DFT results

crystal	space group	case	method	remark	result
aqueous half-reaction [VO3Cl]²⁻ + H2O + H⁺ + e⁻ ⇌ [VOCl(OH)3]²⁻	-	-	ωB97M-V/SMD//B3LYP-D4 with no outer waters	this method missed its lab check; the method's mean absolute error on like measurements is 0.49 V	standard reduction potential vs SHE 0.63 V
amorphous In-Ga-Zn oxide (In:Ga:Zn = 3:2:1)	-	Ga atom (neighbours O at 1.80, 1.80 and 1.87 Å; nearest metal In at 2.99 Å; 2.08 Å from the defect) at an O vacancy (charge +1; the missing O was bonded to 1 In and 2 Ga; nearest metals Ga at 1.8 Å, Ga at 2.1 Å, In at 2.6 Å, Ga at 3.3 Å and Zn at 3.6 Å)	DFT (r2SCAN)	not checked against measurements; a learned potential made the glass; it may ionize in a larger cell; this method's Ga and In couplings were 30 to 70% too small in two measured radicals; the isotropic part lacks core polarization; this form is never the stable one in HSE06	isotropic ⁶⁹Ga hyperfine coupling 344 MHz; principal ⁶⁹Ga hyperfine value (smallest in size) 325 MHz; principal ⁶⁹Ga hyperfine value (middle in size) 328 MHz; principal ⁶⁹Ga hyperfine value (largest in size) 379 MHz
hexagonal niobium disilicide	P6₂22	isolated [2-1-10] nanowire with a diameter of 0.48 nm, made, 6 atoms/cell, cell formula Nb₂Si₄	PBEsol on rescaled r2SCAN geometries	not checked against measurements; partly reconstructed from the ideal cut	excess energy over the bulk crystal (0 K) 1.585 eV/atom; excess energy per nominal surface area (0 K) 2.11 J/m²
an extra Ir atom in amorphous SiO2	-	charge -1, Fermi level at mid-gap, mean over cells' lowest sites	DFT (r2SCAN)	not checked against measurements; a learned potential made the glass	solution energy (against bulk Ir) 5.87 eV; solution energy (against a free Ir atom) -1.23 eV
Si–Cl bond cleavage in Si(OH)₃-Cl by HF in aqueous solution	-	direct reaction in 1 M etchant without forming an adduct, 3 extra explicit solvent waters	DLPNO-CCSD(T)/CBS//B3LYP-D4 plus ωB97M-V/SMD solvation	this method missed its lab check	Gibbs energy barrier at 25 °C (largest rise from the reactants or any minimum reached first) 54.1 kJ/mol; log10 of the Eyring rate per bond in s⁻¹ (25 °C, 1 mol/L of etchant) 3.3
dissociative electron attachment to gas-phase OCH₃ yielding O⁻ and CH₃	-	parent molecule: methoxy radical	r2SCAN-D4//ωB97X-D3(BJ)	not checked against measurements	thermochemical threshold energy at 0 K 2.40 eV
reaction Al(CH3CH(CH2)CH3)(Cp)* → Al(CH3CH(CH2)CH3)* + (Cp)* on Al-terminated RuAl(100)	-	-	RPBE//rev-vdW-DF2	this method puts whole depositions too far uphill	reaction energy (each species adsorbed separately) 0.08 eV
reaction Mo(HN(CH3)2)(N(CH3)2)3(NH)* → Mo(N(CH3)2)3(NH)* + HN(CH3)2* on Mo/N-terminated β-Mo2N(001)	-	-	r2SCAN+rVV10//rev-vdW-DF2	this method puts whole depositions too far uphill	reaction energy (each species adsorbed separately) -0.95 eV